DFT results

Q: What does DFT-r2SCAN give for monoclinic Ta29AsN50 (Cm, No. 8)?
A: The bulk modulus is 241 GPa.

Task: estimate the DFT-PBEsol result for Ba2Nb4O7 (I4/mmm).
Answer: bulk modulus 165 GPa

Q: What does r²SCAN+U give for trigonal Pb2BaF6 (P-3m1, No. 164)?
A: The bulk modulus is 71 GPa.

Task: estimate the r²SCAN+U result for rhombohedral Al2NiGeO6 (R3, No. 146).
Answer: bulk modulus 239 GPa

Task: estimate the r²SCAN+rVV10 result for Sc5BiSb4 (P63/mmc).
Answer: bulk modulus 71 GPa

Task: estimate the DFT-r2SCAN result for rhombohedral La6KO9 (R-3m, No. 166).
Answer: bulk modulus 68 GPa

Q: What does DFT-r2SCAN give for rhombohedral ordered Ga0.5Al0.5F3 (R-3, No. 148)?
A: The bulk modulus is 45 GPa.

Task: estimate the DFT-r2SCAN result for monoclinic RuFeMnNb2Si (P21/m, No. 11).
Answer: bulk modulus 207 GPa

Task: estimate the DFT-r2SCAN result for CaSc7Ta2C6Cl6 (C2/m).
Answer: bulk modulus 90 GPa

Q: What does r²SCAN+rVV10 give for triclinic Sn11HgSe22 (P-1, No. 2)?
A: The bulk modulus is 29 GPa.

Q: What does r²SCAN+rVV10 give for orthorhombic cadmium telluride (Pbca, No. 61)?
A: The bulk modulus is 13 GPa.
When CdTe (cubic, F-43m) is measured, the bulk modulus is 42.4 GPa (298 K).

Task: estimate the r²SCAN+rVV10 result for tetragonal Bi2Ru8Zr5Sc (P4/mmm, No. 123).
Answer: bulk modulus 192 GPa

Q: What does r²SCAN+rVV10 give for monoclinic ZrZnK2Se3S (Cm, No. 8)?
A: The bulk modulus is 42 GPa.

Q: What does DFT-r2SCAN give for orthorhombic TiTh2La2N5 (Immm, No. 71)?
A: The bulk modulus is 152 GPa.

Q: What does DFT-r2SCAN give for hexagonal Ti2SiN (P63/mmc, No. 194)?
A: The bulk modulus is 193 GPa.

Q: What does DFT-r2SCAN give for triclinic Gd8Si8O27 (P1, No. 1)?
A: The bulk modulus is 136 GPa.

Task: estimate the r²SCAN+rVV10 result for monoclinic Bi3Sb2Br2F13 (Cc, No. 9).
Answer: bulk modulus 30 GPa

Task: estimate the DFT-r2SCAN result for tetragonal CuLi2AsS4 (I-4, No. 82).
Answer: bulk modulus 45 GPa

Q: What does r²SCAN+D4 give for trigonal W7Sb4Se14 (P-3, No. 147)?
A: The bulk modulus is 35 GPa.

Q: What does r²SCAN+U give for Co3As2O6 (Pbam)?
A: The bulk modulus is 51 GPa.

Q: What does r²SCAN+U give for KCu3Co4Mn2O12 (P321)?
A: The bulk modulus is 93 GPa.

Q: What does DFT-r2SCAN give for tetragonal Zn2Li2S3 (P42/nmc, No. 137)?
A: The bulk modulus is 61 GPa.

Q: What does DFT-r2SCAN give for ZrTi7O16 (C2/m)?
A: The bulk modulus is 195 GPa.

Task: estimate the DFT-r2SCAN result for monoclinic TiNaSe4 (P21/c, No. 14).
Answer: bulk modulus 22 GPa